First-principles data

Formula & Space group & System & Functional & Remark & Result \\
\hline
tetragonal ScNb2Rh9 & P4/mmm & Pt dopant on a Rh site (site 4 of 4), x_Pt = 5.56% & DFT (PBEsol) & - & D(E) averaged from about 0.4 eV below to about 0.4 eV above EF 0.772 states/eV per atom \\
monoclinic LiScTiRuO6 & P2_1 & - & vdW-DF & - & D(E) averaged from about 0.4 eV below to about 0.4 eV above EF 0.329 states/eV per atom; near-EF spin polarization -68.14 %; maximum site-projected spin moment 1.340 μB \\
tetragonal LaRhGa & P4/nmm & - & r2SCAN+rVV10+SOC & - & D(E) averaged from about 0.4 eV below to about 0.4 eV above EF 0.666 states/eV per atom \\
Zr3N & R-3c & neutral N vacancy, 32-atom cell & rev-vdW-DF2 & - & D(E) averaged from about 0.4 eV below to about 0.4 eV above EF 0.834 states/eV per atom \\
tetragonal PtGaSi & P4/nmm & neutral Ga-on-Si antisite defect, 24-atom simulation cell & DFT (PBEsol) & - & D(E) averaged from about 0.4 eV below to about 0.4 eV above EF 0.343 states/eV per atom \\
tetragonal Sr4Au3Bi & I4/mmm & neutral Sr vacancy defect, 32-atom simulation cell & DFT (PBEsol) & - & D(E) averaged from about 0.4 eV below to about 0.4 eV above EF 0.451 states/eV per atom \\
rhombohedral Mg9LaY2 & R-3m & K dopant on a La site, 1/4 substitution & r2SCAN+SOC & - & D(E) averaged from about 0.4 eV below to about 0.4 eV above EF 0.791 states/eV per atom \\
orthorhombic Pd6Cu5Ge & Cmmm & - & hybrid DFT (HSE06) & - & D(E) averaged from about 0.4 eV below to about 0.4 eV above EF 0.181 states/eV per atom \\
tetragonal ScNi5Al4 & P4/mmm & Ag dopant on a Ni site (14-fold site), 1/20 substitution & DFT (r2SCAN) & - & D(E) averaged from about 0.4 eV below to about 0.4 eV above EF 0.468 states/eV per atom \\
monoclinic Zr2VTe6 & C2/m & - & v2-sregTM & - & D(E) averaged from about 0.4 eV below to about 0.4 eV above EF 0.468 states/eV per atom; near-EF spin polarization 47.34 %; maximum site-projected spin moment 1.615 μB \\
rhombohedral LaY2ScIn4 & R-3m & neutral In-on-Y antisite defect, 32-atom simulation cell & OFR2 & - & D(E) averaged from about 0.4 eV below to about 0.4 eV above EF 0.710 states/eV per atom \\
Sc4PdPt17Bi2 & I4mm & - & hybrid DFT (HSE06) & - & D(E) averaged from about 0.4 eV below to about 0.4 eV above EF 0.398 states/eV per atom \\
TaNbCu3Al3 & P4mm & Co substituting for Cu (next to 2 Al, 6 Cu, 2 Nb and 2 Ta), 1 in 12 & DFT-LDA & - & D(E) averaged from about 0.4 eV below to about 0.4 eV above EF 0.593 states/eV per atom \\
cubic CaPt4Ag & F-43m & In dopant on an Ag site, 1/8 substitution & DFT (PBEsol) & doubtful & D(E) averaged from about 0.4 eV below to about 0.4 eV above EF 0.521 states/eV per atom \\
Mg2Rh5NiB2 & P4/mbm & neutral Mg-on-Ni antisite, 40-atom cell & DFT (r2SCAN) & - & D(E) averaged from about 0.4 eV below to about 0.4 eV above EF 0.432 states/eV per atom; near-EF spin polarization -17.05 %; total spin magnetic moment of the cell 3.646 μB; maximum site-projected spin moment 0.965 μB \\
tetragonal Y2Pd4CuGa3 & P-4m2 & - & mBEEF & - & D(E) averaged from about 0.4 eV below to about 0.4 eV above EF 0.497 states/eV per atom \\
SrMgPdGe2 & I-4m2 & Ag substituting for Pd, 1 in 5 & hybrid DFT (HSE06) & - & D(E) averaged from about 0.4 eV below to about 0.4 eV above EF 0.245 states/eV per atom \\
Mg2RhAu & P4/mmm & - & rVV10+SOC & - & D(E) averaged from about 0.4 eV below to about 0.4 eV above EF 0.312 states/eV per atom \\
Ca2Pt3PdGe4 & P-4m2 & neutral Pd-on-Pt antisite (4-fold site), 30-atom cell & AM05 & - & D(E) averaged from about 0.4 eV below to about 0.4 eV above EF 0.463 states/eV per atom \\
B2 iron monoaluminide & - & Nb dopant on a Fe site, 1/16 substitution & DFT (PBEsol) & - & D(E) averaged from about 0.4 eV below to about 0.4 eV above EF 1.143 states/eV per atom; near-EF spin polarization -40.02 %; total spin magnetic moment of the cell 6.16 μB; maximum site-projected spin moment 0.561 μB \\
orthorhombic ZrIrGa2 & Cmcm & - & BLYP & - & D(E) averaged from about 0.4 eV below to about 0.4 eV above EF 0.461 states/eV per atom \\
orthorhombic Y3ZnN & Cmcm & (100) face, film 7.0 angstroms in thickness & BEEF-vdW & - & D(E) averaged from about 0.4 eV below to about 0.4 eV above EF 0.756 states/eV per atom \\
hexagonal Y3FeAl3Si2 & P-62m & Ga dopant on a Si site, 1/6 substitution & DFT (r2SCAN) & - & D(E) averaged from about 0.4 eV below to about 0.4 eV above EF 0.501 states/eV per atom \\
Pt5In & P-62m & Fe substituting for Pt (next to 2 In and 10 Pt), 1 in 30 & HSE12 & - & D(E) averaged from about 0.4 eV below to about 0.4 eV above EF 0.472 states/eV per atom; near-EF spin polarization -35.05 %; total spin magnetic moment of the cell 10.32 μB; maximum site-projected spin moment 3.911 μB \\
rhombohedral YSc2N & R-3m & neutral Sc vacancy defect, 36-atom simulation cell & DFT (PBEsol) & - & D(E) averaged from about 0.4 eV below to about 0.4 eV above EF 0.981 states/eV per atom \\
trigonal dizirconium silicide & P31m & Al dopant on a Si site (site 1 of 2), 1/9 substitution & DFT-LDA & - & D(E) averaged from about 0.4 eV below to about 0.4 eV above EF 0.909 states/eV per atom \\
monoclinic Cu2SnTe3 & Cm & I dopant on a Te site (next to 3 Cu and 1 Sn), 1/15 substitution & hybrid DFT (HSE06) & - & D(E) averaged from about 0.4 eV below to about 0.4 eV above EF 0.108 states/eV per atom \\
tetragonal RuSn2 & I4/mcm & Os dopant on a Ru site, x_Os = 25% & DFT (PBEsol) & - & D(E) averaged from about 0.4 eV below to about 0.4 eV above EF 0.656 states/eV per atom \\
monoclinic Sc6Zn6Sn2Si & C2/m & - & SCAN & - & D(E) averaged from about 0.4 eV below to about 0.4 eV above EF 0.647 states/eV per atom \\
Y6RuO12 & R-3 & - & DFT (r2SCAN) & - & D(E) averaged from about 0.4 eV below to about 0.4 eV above EF 0.280 states/eV per atom; near-EF spin polarization 69.71 %; maximum site-projected spin moment 1.316 μB \\
tetragonal ZrPd2Au & I4/mmm & - & DFT (PBEsol) & - & D(E) averaged from about 0.4 eV below to about 0.4 eV above EF 0.335 states/eV per atom \\
tetragonal Sr2MgAu3Al4 & P-4m2 & neutral native Sr interstitial, 30-atom simulation cell & BEEF-vdW & - & D(E) averaged from about 0.4 eV below to about 0.4 eV above EF 0.441 states/eV per atom \\